DFT results

Q: What does HSE06 on r²SCAN+rVV10 geometries give for a free-standing (101) film of 6 cation layers cut from rutile (P42/mnm) TiO2 (in-plane lattice relaxed, with areas as cut, bare) (remark: not checked against measurements; these methods wrongly put other TiO2 phases below rutile)?
A: The energy relative to bulk rutile (P42/mnm) is 290.0 meV per cation.